DFT results

hydroxylated (101) face of α-cristobalite SiO2 with 4.9 OH nm⁻² present as single silanols, band of the O-H stretch of OH bonded to Hf and Si (one mode per cell) at the reacting site before the step Hf-O-H* + Hf(NMe2)4 → Hf-O-Hf(NMe2)3* + HNMe2 (earlier: HfCl4 binds at O-H and loses Cl as HCl, then H2O replaces the grafted group's Cl with OH, releasing HCl (three times)), 1.6 nm² cell by rev-vdW-DF2 (remark: such values missed their lab check in r2SCAN+rVV10) → band position (harmonic approximation) 3574 cm⁻¹
monoclinic Ga2O3, complex of an oxygen monovacancy and substitutional aluminum on the gallium site, on the O site with 3 Ga neighbours at a mean 1.91 Å and the Ga site with 6 O neighbours at a mean 2.00 Å, net spin 0 μB at charge +2 and 1 μB at charge +1, in a metastable form at charge +2 by DD-r2SCAN (remark: one charge is never the lowest (negative U); the pair isn't bound at some charges; such values missed their lab check) → vertical photoionisation energy for electron release from charge state +1 3.62 eV
oxygen vacancy with 2 incorporated hydrogen atoms near the interface of amorphous HfO2 on amorphous SiO2, 1.2 Å into the amorphous HfO2 from interface 1 by HISS (remark: one site in one model; the same calculation in HSE06 missed its lab check) → thermodynamic transition level ε(+2/0) relative to the valence band maximum of amorphous HfO2 3.95 eV
gallium zinc oxide (amorphous, 1 Ga per 1 Zn), O atom (of a hydroxyl; neighbours Zn at 2.05 Å (which has 4 O), Zn at 2.05 Å (4 O), Ga at 2.19 Å (5 O); H at 0.977 Å; 0.98 Å from the defect) at interstitial H (charge +1; as a hydroxyl; nearest metals Zn at 2.4 Å, Zn at 2.4 Å, Zn at 2.5 Å, Ga at 2.6 Å and Ga at 2.7 Å), 1 eV broadening, energy scale calibrated to ZnO's measured peak by LAK with a full core hole on r2SCAN geometries (remark: not checked against measurements; a learned potential made the glass; includes a lasting rearrangement of the glass) → absorption cross-section at the only O K-edge peak 1.33 Mb